| crystal | space group | case | functional | remark | result |
|---|---|---|---|---|---|
| slab of Pca2_1 HfO2(001) in contact on both sides with the Si face of short-circuited CoSi2(001) electrodes | - | 8 cation layers thick, fluorite-type CoSi2 strained to match the film, abrupt interfaces, single domain, polarization relative to cubic fluorite | TASK on r2SCAN+rVV10 geometries | the same calculation in HSE06 missed its lab check; the electrode is strained by up to 5.6% | electron barrier height for polarization directed away from the interface 2.37 eV; electron Schottky barrier height with polarization pointing toward the interface 2.30 eV; depth of the valence-band maximum below the electrode Fermi level (P away from the interface) 3.44 eV; hole barrier height for polarization directed toward the interface 3.52 eV |
| t-ZrO2:Al (P42/nmc) with 6.25% Al on the cation sublattice and 1.56% charge-compensating V_O on the O sublattice | - | lattice-matched to the polar phase's (001) plane under 0% biaxial strain, own minimum-energy orientation, cation disorder from a single Zr30Al2O63 SQS | PBEsol | the same calculation in r2SCAN+rVV10 missed its lab check | mean static dielectric constant at fixed strain 47.6; ε⊥ at constant strain (4-fold axis in-plane) 57.1; smallest eigenvalue of the static εr tensor at zero strain change 20.3; intermediate principal value of the clamped static dielectric tensor 49.7; largest principal static relative permittivity ε^S 72.8 |
| bixbyite In2O3 | #206 | sulfur substitutional on oxygen | r2SCAN | - | closest sulfur–indium distance, charge state 0 2.34 Å; S displacement from the ideal lattice site, charge state 0 0.24 Å |
| F on O's site in amorphous InGaZnO4 | - | at an O site originally bonded to Ga at 1.83 Å, Zn at 1.93 Å, Zn at 1.96 Å | HSE06 (relaxed in HSE06) | a learned potential made the glass; not checked against measurements; one site in one model; the ion has left its site, so it's more like an interstitial near a neutral vacancy | transition level (+/−) below Ec -0.72 eV |
| gas-phase reaction AsCl2(NH2) → AsCl2 + NH2 | - | - | PBE0-D3(BJ) | - | As-N bond length to the leaving ligand in the reactant 1.812 Å; total Wiberg-Mayer bond order to the dissociating ligand 1.01; relaxed bond stiffness (inverse compliance) of the bond being cleaved 318 N/m; net Bader charge on the leaving group in the reactant -0.44 e; unrelaxed electronic dissociation energy 304 kJ mol⁻¹ |
| NH2-functionalized α-cristobalite SiO2(101) (4.9 groups/nm²) | - | Cl atom (in Cl3Hf; bonded to Hf; one of 3 alike) of the adsorbed product of the step N-H* + HfCl4 → N-HfCl3* + HCl, coverage 0.61 × 10¹⁴ cm⁻² | r2SCAN on r2SCAN+rVV10 geometries | one of several forms of this termination; the surface is metastable, as it has a lower form; the product may have lower forms | Q_Bader of Cl (ground state) -0.67 e; Bader charge on Cl in the core-hole state, including the charge of the hole 0.07 e; adsorbate Bader electron gain in the core-hole state (overstates charge transfer) 0.19; difference between the highest and lowest initial-state Cl 2p3/2 shifts of like atoms 0.23 eV |
| splitting of SiH2(GeH3)-GeH3 (model cluster for SiGe) at its Si–Ge bond by aqueous HF with two etchant molecules taking part | - | with 3 extra waters treated explicitly, 1 mol L⁻¹ preassembled etchant, direct pathway involving no adduct | PBE0-D3(BJ)/SMD//B3LYP-D4 | this method missed its lab check | ΔG(separated reactants → reactant complex) at 25 °C 27.8 kJ mol⁻¹; Gibbs energy of activation Δ‡G with respect to the separate reactants (Si-F forms as Si-Ge breaks, transfer of 5 H, T = 25 °C) 115.2 kJ mol⁻¹; ΔG of the product complex vs. separated reactants (25 °C) -9.5 kJ mol⁻¹ |
| clean RuAl(110) surface | - | surface Ru atom (bonded to 6 Al and 4 Ru, and to S of the adsorbate; 0.1 Å above the adsorbate-free surface's top heavy atom; one of 2 alike) beside intact adsorbed MeSH, coverage 1.00 × 10¹⁴ cm⁻² | PBEsol ΔSCF on r2SCAN+rVV10 geometries | its lab check passed, but had no case like this; its calibration, in a metal, may not carry over; at best metastable, as a reacted form is lower | BE(Ru 3d5/2) relative to the Fermi edge with single-line experimental calibration 278.88 eV |
| amorphous In-Ga-Zn oxide (In:Ga:Zn = 5:1:6) | - | O atom (bonded to 3 In and 1 Zn; 2.64 Å from the defect) at interstitial H (charge -1; as H on metal; nearest metals In at 1.9 Å, Zn at 1.9 Å, Zn at 2.4 Å, In at 2.5 Å and Ga at 3.2 Å) | r2SCAN | such values missed their lab check; a learned potential made the glass; usually not the lowest form at this charge; the sign means little, as η is near 1 | nuclear quadrupole coupling constant C_Q of ¹⁷O -2.53 MHz; EFG asymmetry parameter η 0.92 |
| non-crystalline Ga2O3 | - | O atom (bonded to 3 Ga; 2.56 Å from the defect) at interstitial H (charge -1; as H on metal; nearest metals Ga at 1.5 Å, Ga at 2.3 Å, Ga at 3.0 Å, Ga at 3.4 Å and Ga at 3.5 Å) | r2SCAN | such values missed their lab check; a learned potential made the glass; usually not the lowest form at this charge; includes a lasting rearrangement of the glass | nuclear quadrupole coupling constant C_Q of ¹⁷O 6.77 MHz; EFG asymmetry parameter η 0.43 |
| neutral S atom interacting with a neutral Y atom in vacuum | - | lowest-energy spin-unrestricted solution found | scalar-relativistic MP2 | unlike r2SCAN's | net number of unpaired spins at a separation of 1.3 Å 1 |
| a-Al2O3 slab with 7.2 surface OH per nm² | - | reaction Mo(CO)6 → Mo(CO)5* + CO at a full inhibitor layer of 1,2,4-triazole (bound by triazole + OH* → C2H2N3* + H2O; 2.7 per nm²), 1.11 nm² slab cell, gas phase at 10 Pa | transition-state theory on optB88-vdW//r2SCAN+rVV10 | not checked against measurements; one patch of a glass that a learned potential made; the slab has a lower form; with estimated vibrations | Arrhenius activation energy of the surface reaction starting from the adsorbed state at 250 °C 1.44 eV; log10 of the first-order rate constant for reaction of the adsorbed species, in s⁻¹, at 250 °C -1.9; base-10 logarithm of the reverse rate coefficient in s⁻¹ at 250 °C 8.6; log10 of the desorption rate constant of the gaseous product in s⁻¹ at 250 °C 13.0; log10 of the reaction probability per impingement at T = 250 °C -10.3 |
| an extra Ru atom in amorphous W2C | - | relaxed from the largest voids, mean over sites | PBEsol on r2SCAN geometries | not checked against measurements; a learned potential made the glass; the glass settled further at some sites | heat of solution relative to bulk Ru 0.48 eV |
| clean monoclinic ZrO2(001) slab | - | surface O atom (bonded to 3 Zr; 1.7 Å below the surface's top heavy atom; one of 4 alike) | HSE06 ΔSCF on r2SCAN+rVV10 geometries | its lab check passed, but had no case like this; the surface is metastable, as it has a lower form | vacuum-referenced O 1s core-level binding energy calibrated against one experimental peak 535.98 eV; O 1s core-level shift with respect to the substrate line 0.30 eV |
| acid hydrolysis of the Si–N bond in the SiCN cluster model Si(CH3)2(NH2)-NHSiH3 by aqueous H3O⁺ | - | 3 additional explicit water molecules, 1 M etchant, associative mechanism | ωB97M-V/SMD//B3LYP-D4 | this method missed its lab check; ωB97M-V's Si-N barriers are far below those from measured etch rates | Gibbs free energy of activation ΔG‡ at 25 °C for the greatest climb from the reactants or any previously reached minimum 47.1 kJ mol⁻¹; base-10 logarithm of the per-bond Eyring rate in s⁻¹ at 25 °C and an etchant concentration of 1 mol L⁻¹ 4.5; decimal logarithm of the second-order Eyring rate coefficient per bond in dm³ mol⁻¹ s⁻¹ at 25 °C and infinite dilution 9.2 |
| TaSi2 | #180 | vacancy-mediated migration of tungsten, on the Ta sublattice, in a pair with one Ta vacancy | r2SCAN | not checked against measurements | solute–vacancy binding energy (positive = attractive) 0.22 eV |
| β-ZrF4(100) with one extra ZrF4 unit | - | reaction Zr* + 4 F* + 3 Hhfac(g) → ZrF(hfac)3(g) + 3 HF(g) at the added Zr atom (originally bonded to 6 F), 1.54 nm² supercell | rev-vdW-DF2//r2SCAN+rVV10 | r2SCAN+rVV10 missed its lab check on which materials etch | overall energy of reaction per atom etched 1.15 eV |
| unsupported (110) slab of rutile TiO2 (space group P42/mnm) containing 4 cation layers | - | double-sided adsorption, 4 H2O per side per (2×1) cell of 38 Å² | r2SCAN on r2SCAN+rVV10 geometries | not checked against measurements; some molecules are loosely bound and turn easily; sensitive to the arrangement of H | magnitude of the vacuum-level step across the film 0.00 eV |
| bare C54-TiSi2(001) | - | Ge atom (bonded to 4 H, and to 2 Si and 2 Ti of the surface) of intact adsorbed GeH4, coverage 0.64 per nm² | RPBE ΔSCF on r2SCAN+rVV10 geometries | not checked against measurements; the thin slab distorts; the surface is metastable, as it has a lower form; partly dissociated, with a bond stretched by over 18%; a 3p hole stands in for the 3d one; at best metastable, as a reacted form is lower | germanium 3d5/2 core-electron binding energy shift (ΔCEBE) from Ge bonded to 4 H in gaseous GeH4, after addition of the work function of the surface without adsorbate -3.26 eV |
| reaction Mo((CH3)3CN)2(NH)* → Mo((CH3)3CN)2N* + H* on Mo/N-terminated β-Mo2N(001) | - | - | harmonic transition-state theory on rev-vdW-DF2 | this method missed its lab check on barriers; the program warned about an electronic state | log10 of the rate constant of the forward reaction in s⁻¹ at 200 °C 2.6; log10 of the rate constant of the forward reaction in s⁻¹ at 300 °C 4.5; log10 of the rate constant of the forward reaction in s⁻¹ at 400 °C 5.8; log10 of the reverse rate constant in s⁻¹ at 300 °C, per site at unit coverages 4.9 |
| reaction Co(EtCp)* → Co* + (EtCp)* on Al/Co-terminated CoAl(110) | - | - | harmonic transition-state theory on optB88-vdW//rev-vdW-DF2 | the same calculation in rev-vdW-DF2 missed its lab check on barriers; the program warned about an electronic state; DFT didn't follow the whole path | log10 of the reverse rate constant in s⁻¹ at 300 °C, per site at unit coverages 6.2 |
| 4H-SiC | - | missing carbon atom, 4H polytype, charge -1, spin 1/2, on the quasi-cubic site of C, about Cs symmetry, nucleus: C with 4 Si at 1.87 to 1.95 Å, 3.54 Å from the atom with the most spin, mean of 2 alike | r2SCAN on HSE06 geometries | in a test radical the isotropic part was over 25% off the all-electron value | ¹³C isotropic hyperfine parameter a_iso 24.0 MHz; dipolar ¹³C hyperfine coupling constant T (A∥ = a_iso + 2T) 3.21 MHz |
| HfN | #225 | vacancy-mediated migration of aluminum, on the Hf sublattice, in a pair with one Hf vacancy | RPBE on r2SCAN geometries | not checked against measurements; activation energies built on it missed their lab check | migration energy for three-dimensional diffusion 3.92 eV; highest saddle-point energy for solute jumps, relative to the most stable solute–vacancy pair 1.79 eV |
| bare Cu(111) | - | reaction C4H9S* → C4H9* + S* at a full inhibitor layer of butanethiol (bound by BuSH → C4H9S* + ½ H2; 6.1 per nm²), 1.48 nm² cell | transition-state theory on r2SCAN+rVV10 | this method missed its lab check on layers' densities and losses | log10 of the forward-reaction A-factor (in 1/s) at 250 °C 13.0; log10(kf/s⁻¹) at 250 °C -1.6 |
| Si(100)-(2×1), with one Cl on each dimer atom | - | F atom (bonded to Hf; F-Hf 1.96 Å) of intact adsorbed HfF4, coverage 0.85 per nm² | r2SCAN+rVV10 | at best metastable, as a reacted form is lower | vertical position with respect to the top non-H surface atom prior to adsorption -0.2 Å |
| periodic (001) heterostructure of rutile-structured TiO2 and SiO2 | - | (m, n) = (5, 1) cation layers, stress σ = 0, space group C2/m | r2SCAN+rVV10 | not checked against measurements | average length of the bonds to titanium 1.945 Å; minimum Ti bond distance d_min 1.883 Å; effective coordination number (ECN) of titanium 5.8; maximum deviation of titanium from its ideal crystallographic position 0.14 Å; average length of the bonds to silicon 1.801 Å; minimum Si bond distance d_min 1.774 Å |
| single Mn adatom on a MoS2 monolayer | - | before reaction with the surface | PBEsol | the same calculation in r2SCAN+rVV10 missed its lab check | binding energy relative to the free atom (positive = bound) 1.38 eV |
| amorphous HfO2 MIM capacitor with (110)-oriented W electrodes, 6.2 added O atoms per nm² and one W replaced by Al | - | at interface 1 in the electrode's terminating plane, bound to 2 O + 6 W, defect density 8.8×10¹³ per cm² | r2SCAN | one site in one model; includes a wider rearrangement of the stack; not checked against measurements | formation energy at the electrode's Fermi level (against fcc Al and bcc W) -1.14 eV |
| Mo(110)/m-HfO2(010)/Mo(110) stack with 5.6 extra O atoms per nm² | - | O atom (bonded to 2 Hf at 2.23 to 2.28 Å and 3 Mo at 2.27 to 2.47 Å; 1.6 Å into the monoclinic HfO2(010) from the electrode's outer plane) in a stack | r2SCAN | one small model of the interface | topological (Bader) charge of O in the ground state -1.33 e; increase in electron population on the core-hole atom from states within about 1 eV of the Fermi energy -0.01 |
| a single Ir adatom at a B step (with a triangular microfacet), with Ag in every second site of its edge, of Ir(111) | - | - | r2SCAN+rVV10 | the adatom is metastable, as it's lower once it enters or rearranges the surface; the added element's arrangement is assumed | step attachment energy at the ascending step edge, relative to the terrace (negative if bound to the step) -0.944 eV |
| Al7BN8 | #8 | phosphorus substitutional on boron, atomically ordered alloy | HSE06 | this charge state isn't settled | closest phosphorus–nitrogen distance, charge state -4 1.86 Å; P displacement from the ideal lattice site, charge state -4 0.68 Å |
| wurtzite-type AlN with zinc substituted on 16.7% and silicon on 16.7% of the cation sites | - | (0001) film, in-plane biaxial strain +2%, a single quasi-random Al32Zn8Si8N48 configuration | r2SCAN+rVV10 | not checked against measurements | c-axis longitudinal speed of sound under open-circuit conditions 9.93 km s⁻¹ |